HSE06 hybrid DFT predicts that AlGaNp (P6/mmm, no. 191) (ordering with P6/mmm symmetry, 40% of pairs unlike) (remark: doubtful: it includes the strain energy of another functional's geometry) has a ΔE relative to the P6/mmm ordered structure (20% unlike pairs) of 4.635 meV per atom.